Crystal, Symmetry, Functional, Calculated E_g [eV]
K2Y2GeTe5, R3m, HSE06 hybrid DFT, 1.78
pyrite-type MgTe2, "Pa-3, No. 205", HSEsol, 1.79
Li4Ni3FeO8, C2/m, r2SCAN meta-GGA, 0.00
K2SnSe3, "P-1, No. 2", HSE06 hybrid DFT, 2.63